First-principles data

When a (110) slab of hafnium titanium nitride HfTiN2 (P4/mmm) (film thickness 4.3 Å) is calculated with DFT (LDA), the surface energy per unit area is 1.80 J/m2.

When a (010) slab of mercury zinc telluride Hg2ZnTe3 (Imm2) (film thickness 6.7 Å) is calculated with Stillinger-Weber (force field), the surface energy per unit area is 0.44 J/m2.

We ran r2SCAN+D3(BJ) on Al3PAs2(11-20) (P3m1) (film thickness 6.0 Å) (remark: doubtful: it includes the strain energy of another functional's geometry) and found that its surface energy per unit area is 1.10 J/m2.

We ran DFT (LDA) on L10 titanium aluminide(110) (film thickness 10.0 Å) (remark: doubtful: it includes the strain energy of another functional's geometry) and found that its surface energy per unit area is 1.90 J/m2.

When the (10-10) surface of ZrN (P63/mmc) (5.5 Å film) is calculated with revPBE (remark: doubtful: it includes the strain energy of another functional's geometry), the surface energy per unit area is 1.45 J/m2.

When a (100) slab of Ag2CuSn intermetallic (Pmn21) (film thickness 4.7 Å) is calculated with DFT (PBEsol) (remark: doubtful: it includes the strain energy of another functional's geometry), the surface energy per unit area is 0.85 J/m2.

We ran MACE-MPA-0 (machine-learned potential) on ε-iron monosilicide(001) (film thickness 6.7 Å) and found that its surface energy per unit area is 2.13 J/m2.

We ran DFT (r2SCAN) on a (100) slab of gallium aluminum phosphide Ga2AlP3 (I-4m2) (film thickness 3.9 Å) (remark: doubtful: it includes the strain energy of another functional's geometry) and found that its surface energy per unit area is 0.75 J/m2.

We ran PET-OMat-S (machine-learned potential) on a (010) slab of hafnium titanium germanide HfTiGe2 (Amm2) (film thickness 5.6 Å) and found that its surface energy per unit area is 1.51 J/m2.

When the (11-20) surface of CdZnO2 (P3m1) (6.9 Å film) is calculated with PBE+D4 (remark: doubtful: it includes the strain energy of another functional's geometry), the surface energy per unit area is 0.86 J/m2.

We ran PET-OMAD-S (machine-learned potential) on a (11-20) slab of hafnium tantalum nitride HfTaN2 (P-6m2) (film thickness 9.0 Å) and found that its surface energy per unit area is 2.49 J/m2.

We ran PET-OMat-S (machine-learned potential) on CoPtGeSi(010) (Pmc21) (film thickness 12.1 Å) and found that its surface energy per unit area is 1.60 J/m2.